First-principles data

Task: estimate the HSE06 hybrid DFT result for a neutral Pd-site vacancy in Pd1 S2 V1 (space group P-6m2) (36-atom supercell, elemental reference states) (remark: doubtful: it includes the strain energy of another functional's geometry).
Answer: formation energy 1.2 eV

Task: estimate the r2SCAN meta-GGA result for a neutral Cu-on-Ni antisite in ScNi4Cu (space group F-43m) (24-atom cell, from the pure elements).
Answer: formation energy 0.1 eV

Q: What does r2SCAN meta-GGA give for a neutral Pd-site vacancy (site 1 of 5) in In1 Mg1 Pd14 (space group P4/mmm) (32-atom supercell, elemental reference states)?
A: The formation energy is 1.4 eV.

Q: What does MACE-MPA-0 (machine-learned potential) give for a neutral Sb self-interstitial in In7 P6 Sb1 (space group P1) (28-atom supercell, elemental reference states)?
A: The formation energy is 2.8 eV.

Q: What does WC give for a neutral H interstitial in Ru1 Ti2 Zn1 (space group P4/mmm) (32-atom supercell, elemental reference states) (remark: doubtful: it includes the strain energy of another functional's geometry)?
A: The formation energy is 0.0 eV.

Task: estimate the DFT-LDA result for a neutral Ga-site vacancy in ordered MgIn0.8Ga0.2 (space group P4/mmm) (40-atom supercell, elemental reference states) (remark: doubtful: it includes the strain energy of another functional's geometry).
Answer: formation energy 0.6 eV

Task: estimate the MS0 result for a neutral In-site vacancy in Co1 In1 Sb1 (space group F-43m) (24-atom supercell, elemental reference states) (remark: doubtful: it includes the strain energy of another functional's geometry).
Answer: formation energy 1.7 eV

Q: What does vdW-DF-cx give for neutral antisite Tl on the Na sublattice in Cl6 Fr2 Na1 Tl1 (space group Fm-3m) (40-atom supercell, elemental reference states) (remark: doubtful: it includes the strain energy of another functional's geometry)?
A: The formation energy is 1.9 eV.

Q: What does HSE06 hybrid DFT give for a neutral Cu-site vacancy in Al2 Cu1 Zr1 (space group P4/mmm) (32-atom supercell, elemental reference states) (remark: doubtful: it includes the strain energy of another functional's geometry)?
A: The formation energy is 1.7 eV.

Q: What does r2SCAN meta-GGA give for a neutral Bi-site vacancy in Bi2 Ti1 Zr6 (space group P31m) (27-atom supercell, elemental reference states)?
A: The formation energy is 3.4 eV.

Q: What does MACE-MPA-0 (machine-learned potential) give for a neutral Mg-site vacancy (site 3 of 5) in ordered Mg7In0.5Ga0.5 (space group P4/mmm) (64-atom supercell, elemental reference states)?
A: The formation energy is 0.5 eV.

Task: estimate the HSE06 hybrid DFT result for a neutral Sn-site vacancy (site 1 of 3) in Hg1 Se6 Sn5 (space group C2/m) (36-atom supercell, elemental reference states) (remark: doubtful: it includes the strain energy of another functional's geometry).
Answer: formation energy 0.5 eV

Q: What does MACE-MPA-0 (machine-learned potential) give for a neutral Ar interstitial in Ba4 Cu3 O6 Se1 (space group Im-3m) (28-atom supercell, elemental reference states)?
A: The formation energy is 1.5 eV.

Task: estimate the PET-MAD-S 1.6 (machine-learned potential) result for neutral antisite Pt on the Ag sublattice (next to 6 Ag and 6 Pt) in Ag5 Pt4 (space group I4/mmm) (27-site supercell, μ_Ag at the Ag-rich limit).
Answer: formation energy 0.1 eV

Task: estimate the r2SCAN meta-GGA result for a neutral O interstitial in Bi1 Te1 Y2 (space group R-3m) (28-atom supercell, elemental reference states).
Answer: formation energy -4.4 eV

Task: estimate the GGA-PBEsol result for a neutral Sc-site vacancy (site 2 of 2) in ordered YSc1.5Ga0.5N3 (space group C2/m) (36-atom supercell, elemental reference states) (remark: doubtful: it relaxed to a cell whose proportions differ from the given one's by over 8%).
Answer: formation energy 9.1 eV

Q: What does vdW-DF3-opt2 give for a neutral Al-site vacancy (next to 3 P and 1 Sb) in ordered AlP0.5Sb0.5 (space group R3m) (72-atom supercell, elemental reference states) (remark: doubtful: it includes the strain energy of another functional's geometry)?
A: The formation energy is 2.7 eV.

Q: What does r2SCAN meta-GGA give for a neutral Ni-site vacancy (site 2 of 2) in Fe1 Ni2 Pt1 (space group I4/mmm) (48-atom supercell, elemental reference states)?
A: The formation energy is 1.5 eV.

Q: What does SCAN+rVV10 give for a neutral As-site vacancy (site 5 of 7) in ordered InP0.125As0.875 (space group Pm) (32-atom supercell, elemental reference states) (remark: doubtful: it includes the strain energy of another functional's geometry)?
A: The formation energy is 2.5 eV.

Task: estimate the r2SCAN meta-GGA result for neutral antisite Ca on the Ga sublattice (site 2 of 3) in Ca2 Ga4 In1 Pt3 (space group P-4m2) (30-atom supercell, elemental reference states).
Answer: formation energy 0.8 eV

Task: estimate the r2SCAN+rVV10 result for a neutral Ti-on-Ni antisite in TiNiGe (space group P4/nmm) (24-atom cell, from the pure elements).
Answer: formation energy 0.8 eV

Task: estimate the r2SCAN meta-GGA result for a neutral Ti-site vacancy (site 2 of 2) in ordered Hf0.2Ti0.8C (space group I4/mmm) (50-atom supercell, elemental reference states) (remark: doubtful: the cell's symmetry or starting geometry may have kept it from a lower structure).
Answer: formation energy 9.4 eV

Task: estimate the PET-OMat-S (machine-learned potential) result for a neutral P vacancy (site 2 of 3) in GaAlPSb (space group P3m1) (48-atom cell, from the pure elements).
Answer: formation energy 2.6 eV

Task: estimate the r2SCAN meta-GGA result for a neutral Zn-site vacancy in Al2 Ca1 Zn4 (space group I4/mmm) (28-atom supercell, elemental reference states).
Answer: formation energy 0.1 eV

Q: What does r2SCAN+D3(BJ)-ATM give for a neutral Ge vacancy (7-fold site) in Na5GaGe2 (space group P21/m) (32-atom cell, from the pure elements) (remark: doubtful: it includes the strain energy of another functional's geometry)?
A: The formation energy is 1.8 eV.

Q: What does MS1 give for neutral antisite Sc on the Sn sublattice in Pt1 Ru1 Sc1 Sn1 (space group I-4m2) (32-atom supercell, elemental reference states) (remark: doubtful: it includes the strain energy of another functional's geometry)?
A: The formation energy is -0.6 eV.

Task: estimate the HSE06 hybrid DFT result for a neutral Au-site vacancy (4-fold site) in Au2 Ge2 La1 (space group P4/nmm) (30-atom supercell, elemental reference states) (remark: doubtful: it includes the strain energy of another functional's geometry).
Answer: formation energy 1.2 eV

Task: estimate the GGA-PBEsol result for a neutral Zn-on-Hg antisite (site 2 of 2) in Cd5Hg2ZnS8 (space group Cm) (48-atom cell, from the pure elements).
Answer: formation energy -1.2 eV

Task: estimate the SOGGA result for neutral antisite Cu on the Mg sublattice (site 1 of 2) in Cu1 Mg4 Pt5 (space group P4/mmm) (40-atom supercell, elemental reference states) (remark: doubtful: it includes the strain energy of another functional's geometry).
Answer: formation energy 1.4 eV

Q: What does optPBE-vdW give for a neutral In-site vacancy (next to 6 In, 7 La and 1 Y) in In6 La5 Y1 (space group C2/m) (24-atom supercell, elemental reference states) (remark: doubtful: it includes the strain energy of another functional's geometry)?
A: The formation energy is 1.5 eV.

Q: What does r2SCAN meta-GGA give for a neutral Fe vacancy (site 1 of 4) in Fe5Ni3B4 (space group Amm2) (36-atom cell, from the pure elements)?
A: The formation energy is 1.4 eV.

Task: estimate the HSE06 hybrid DFT result for a neutral As-site vacancy in Al1 As1 B3 P3 (space group Pm) (32-atom supercell, elemental reference states) (remark: doubtful: it includes the strain energy of another functional's geometry).
Answer: formation energy 3.3 eV